* CuMgZn2S4 (No. 121): DFT-r2SCAN EFG tensor eigenvalue Vzz for Cu 1.24 ×10²¹ V/m², copper electric field gradient (EFG) asymmetry parameter 0.00, abs(CQ) for Cu 6.58 MHz, highest pure quadrupole resonance frequency of copper 3.29 MHz, EFG tensor eigenvalue Vzz for Mg -0.18 ×10²¹ V/m², magnesium electric field gradient (EFG) asymmetry parameter 0.00
* C16H14ClNO (No. 4): r²SCAN+rVV10 EFG tensor eigenvalue Vzz for O -23.5 ×10²¹ V/m², oxygen electric field gradient (EFG) asymmetry parameter 0.85, abs(CQ) for O 14.5 MHz, highest pure quadrupole resonance frequency of oxygen 3.94 MHz, EFG tensor eigenvalue Vzz for N -13.7 ×10²¹ V/m², nitrogen electric field gradient (EFG) asymmetry parameter 0.69
* CsLuCoSe3 (Cmcm): r²SCAN+rVV10 EFG tensor eigenvalue Vzz for Cs 6.66 ×10²¹ V/m², cesium electric field gradient (EFG) asymmetry parameter 0.56, abs(CQ) for Cs 0.552 MHz, highest pure quadrupole resonance frequency of cesium 0.115 MHz, EFG tensor eigenvalue Vzz for Lu 7.50 ×10²¹ V/m², lutetium electric field gradient (EFG) asymmetry parameter 0.14
* RbZnSbBr6 (No. 149): r²SCAN+rVV10 EFG tensor eigenvalue Vzz for Br -21.0 ×10²¹ V/m², bromine electric field gradient (EFG) asymmetry parameter 0.71, abs(CQ) for Br 157 MHz, highest pure quadrupole resonance frequency of bromine 84.9 MHz